Calculated properties

Q: What does r2SCAN+rVV10 give for an Al atom (in C2H6Al; bonded to 2 C, and to 2 O of the surface) of the adsorbed product of the step O-H* + AlMe3 → O-AlMe2* + CH4 on O-terminated TiN(111) (1 ML of O on the sites of the next N layer, with H on one third of the O atoms) (adsorbed at an areal density of 1.08/nm²) (remark: an idealized termination; the product may have lower forms)?
A: The smallest bonded Al–C distance is 1.95 Å, the length of the longest aluminum–carbon bond is 1.99 Å, the adsorbate–substrate bond distance d(Al–O) is 1.91 Å and the perpendicular height above the outermost heavy atom of the adsorbate-free substrate is 1.4 Å.

Q: What does r2SCAN+rVV10 give for an Al atom (bonded to 2 C and Cl, and to N of the surface) of intact adsorbed AlMe2Cl on (10-10)-oriented β-Si$_3$N$_4$ with surface concentrations of 4.5 × 10¹⁴ NH$_2$/cm² and 4.5 × 10¹⁴ NH/cm² (adsorbed at an areal density of 0.76/nm²)?
A: The smallest bonded Al–C distance is 1.96 Å, the length of the longest aluminum–carbon bond is 1.98 Å, the bond distance R(Al–Cl) is 2.22 Å, the adsorbate–substrate bond distance d(Al–N) is 1.99 Å and the perpendicular height above the outermost heavy atom of the adsorbate-free substrate is 1.3 Å.